Calculated properties

At the LDA level, orthorhombic NiRhNb (Amm2) shows an energy of formation of -0.34 eV per atom. According to PBEsol, orthorhombic Co₂FeGe₂ (Pmma) has a density of states within about 0.4 eV of the Fermi level of 0.861 states/eV per atom, a spin polarisation near the Fermi level of -29.85 % and a largest spin moment on one atom of 2.276 μB. At the r2SCAN+D3(BJ) level, a sheet of ZrPtSSe3 (Pm) (2 layers) (remark: doubtful) shows a hole mass (harmonic mean over directions) of 0.584 m_e. According to SOGGA, a (100) slab of orthorhombic GaMgNO (Pca2₁) (film thickness 11.2 Å) has an ionization potential of 4.95 eV. According to r2SCAN+rVV10+SOC, a neutral missing Se atom (site 1 of 3) in monoclinic VW₃S₅Se₃ (Pm) (supercell size: 24 atoms, reference: pure elements) (remark: doubtful: it includes the strain energy of another functional's geometry) has a defect formation energy of 3.13 eV. According to MACE-MPA-0 (machine-learned potential), monoclinic Al₃CuY₂ (Cm) has a lowest optical phonon at the zone centre (negative if imaginary) of 70.29 cm⁻¹. At the SevenNet-l3i5 (machine-learned potential) level, a neutral missing vanadium atom in tetragonal Rh₂IrV (P4/mmm) (supercell size: 32 atoms, reference: pure elements) shows a defect formation energy of 2.19 eV. At the r2SCAN+SOC level, infinite-layer CuSrO₂ (P4/mmm) shows a density of states within about 0.4 eV of the Fermi level of 0.177 states/eV per atom.